| Compound | Symmetry | System | Functional | Remark | Result |
|---|---|---|---|---|---|
| yttrium aluminum garnet (Y3Al5O12) | - | Ti_Al center, Wyckoff 16a site with 6 O neighbours, mean distance 1.92 Å, under the most favourable growth conditions, Δμ_Ti = -0.98 eV and Δμ_Al = -1.43 eV relative to the elemental phases | r2SCAN with HSE06 band edges | the defect may not keep this charge in a larger cell; not checked against measurements | defect formation energy at the valence band maximum (q = -3) 19.66 eV |
| HfZrO4 (hafnium zirconate) | P21 | K_i center, ordered alloy, under the most favorable growth conditions for the defect, Δμ_K = -0.03 eV relative to the elemental phase | r2SCAN with HSE06 band edges | a lower state may be missing; not checked against measurements | defect formation energy at the valence band maximum (q = +1) 2.67 eV; defect formation enthalpy with the Fermi energy at midgap 5.52 eV |